Computed values

formula & space group & theory & crystallographic density D$_x$ [g/cm^3] & formation energy with respect to competing phases [meV atom⁻¹] \\
\hline
Gd$_2$CuTiO$_6$ (gadolinium copper titanium oxide) & No. 11 & r²SCAN+U & 7.42 & 26 \\